Computed values

## amorphous Zn/Al/Ga-doped In2O3 (10 cation % Zn, 8 cation % Al and 5 cation % Ga)
r²SCAN+rVV10 results
remark: a learned potential made the glass
volumetric mass density: 6.448 g/cm3
tensile modulus: 109 GPa
average cation coordination number: 5.27
average bond length: 2.107 Å
ΔE_form: -1.88 eV/atom